Computed values

formula  case  theory  remark  result
fluorinated monoclinic ZrO2(001), with 7.5 bridging F per nm², after replacing 5.6 O per nm² by 2 F each  1.07 nm² cell  r2SCAN+rVV10  from a provisional projection  avg. F-Zr ICOHP (added F bonded to 3 Zr, ≥1 of them over 0.6 Å above it) -2.43 eV; ICOBI_avg(F–Zr) for introduced F bound to 3 Zr (the highest of them more than 0.6 Å above that F) 0.25
ZrN(100), bare before modification, with each of 4.8 N per nm² replaced by 3 F  surface unit cell of 0.84 nm²  r2SCAN+rVV10  a rebuilt layer, which a real surface needn't reach; from a provisional projection; its electronic state is in doubt  mean ICOHP per F–Zr bond, added F with 2 Zr neighbours -3.65 eV; ICOBI bond index of the F–Zr bonds, averaged over added F with Zr coordination number 2 0.40